Simulation summary

- Sc2Se3 (Immm), +0.5% uniaxial strain along [010]: r2SCAN meta-GGA strain energy E_s 0.234 meV atom⁻¹, σ_uniaxial (tensile > 0) 0.672 GPa
- tetragonal NaLiCdTiO4 (I-4, #82), +3% biaxial strain in the (001) plane: DFT-LDA direction-averaged optical dielectric constant 3.679, n_avg (long-wavelength limit, mean over directions) 1.918, birefringence (n_e − n_o) 0.029
- rhombohedral Zr4Pt3NiGe4 (R3m, #160), on the lattice of Ti4Pt3NiGe4: r2SCAN0 theoretical E_g^dir 2.644 eV
- hexagonal Sb2Te (P-3m1), +2% biaxial strain in the (0001) plane: HSE06+D3(BJ) atomic volume 30.1 Å3/atom
- rhombohedral Te2Se (R3m, #160), at 1.5 GPa: DFT-LDA atomic volume 27.7 Å3/atom
- rhombohedral CaGeF6 (R-3, #148): HSE06 hybrid DFT (remark: doubtful) directionally averaged hole effective mass (harmonic mean) 6.140 m0
- monoclinic Ca2SnGeSe4 (P2/m, #10): MS1 theoretical E_g^dir 1.234 eV
- monoclinic Rb2KTlI4 (P2/m, #10): HSE06 hybrid DFT formation energy per atom -1.48 eV atom⁻¹
- tetragonal BaFe2C2 (I4/mmm, #139): MN12-SX near-Fermi-level density of states (DOS, window half-width ≈ 0.2 eV) 0.301 states/eV per atom
- NaLaAuP (F-43m): MGGAC theoretical E_g^dir 0.936 eV
- cubic Cd4SO3 (P-43m, #215): DFT (PBEsol) polycrystalline transverse sound velocity 1.561 km s⁻¹, Debye temperature Θ_D from the average sound velocity 201.0 K
- BiCuOS (P4/nmm): MS-B86bl atomic volume 16.2 Å3/atom